Simulation summary

Within harmonic transition-state theory on optB88-vdW//rev-vdW-DF2, c-[C(CHC)CHCHCHCHCH]* + O* → c-[C(CC)CHCHCHCHCH]* + OH* on Ru(101̄5) (remark: the same calculation in rev-vdW-DF2 missed its lab check on barriers) is found to have a log10 k_fwd (s⁻¹ per site, unit coverages) at 200 °C of -4.1, a log10 k_fwd (s⁻¹ per site, unit coverages) at 300 °C of -1.1, a log10 k_fwd (s⁻¹ per site, unit coverages) at 400 °C of 1.1 and a log10 of the backward rate constant in site⁻¹ s⁻¹ at 300 °C and unit coverages of 2.7.
the reaction Mo((CH3)3CN)(N(CH3)2)2* → Mo(N(CH3)2)2* + (CH3)3CN* on Mo(111) was studied in harmonic transition-state theory on r2SCAN+rVV10//rev-vdW-DF2 (remark: the same calculation in rev-vdW-DF2 missed its lab check on barriers), where its base-10 logarithm of the forward reaction rate constant in s⁻¹ at 200 °C equals 8.8, its base-10 logarithm of the forward reaction rate constant in s⁻¹ at 300 °C equals 9.6 and its base-10 logarithm of the forward reaction rate constant in s⁻¹ at 400 °C equals 10.1.
Within harmonic transition-state theory on RPBE//rev-vdW-DF2, the decomposition of surface-bound AlF₃ to surface-bound AlF₂ and fluorine adatom on Ir(111) is found to have a base-10 logarithm of the forward reaction rate constant in s⁻¹ at 200 °C of 1.7, a base-10 logarithm of the forward reaction rate constant in s⁻¹ at 300 °C of 3.7, a base-10 logarithm of the forward reaction rate constant in s⁻¹ at 400 °C of 5.1, a log10 of the backward rate constant in site⁻¹ s⁻¹ at 300 °C and unit coverages of 11.3 and a log₁₀ of the surface reaction probability per collision from the gas phase at 300 °C of -9.1.
O₃(ads) → O₂(ads) + O(ads) on Rh(111) at an O precoverage of 6.0 nm⁻² (supercell area of 1.01 nm²) was studied in harmonic transition-state theory on r2SCAN+rVV10//rev-vdW-DF2 (remark: the same calculation in rev-vdW-DF2 missed its lab check on clean surfaces' barriers; an adsorbed state may be short-lived; it may split as it lands; the slab's lower magnetic state isn't used), where its base-10 logarithm of the forward reaction rate constant in s⁻¹ at 200 °C equals 12.4, its base-10 logarithm of the forward reaction rate constant in s⁻¹ at 300 °C equals 12.5 and its base-10 logarithm of the forward reaction rate constant in s⁻¹ at 400 °C equals 12.6.